First-principles data

tetragonal Pb$_2$CrO$_4$ (I4/mmm), on the lattice of Ba2CrO4; DFT-r2SCAN; electronic DOS in a window of about ±0.2 eV centered on the Fermi energy 0.386 states/eV per atom; spin polarization around the Fermi energy 100 %; largest local magnetic moment (spin contribution) 1.916 μB
Mg2Y2LuIn (P-3m1); PBEsol+SOC; electronic DOS in a window of about ±0.2 eV centered on the Fermi energy 0.847 states/eV per atom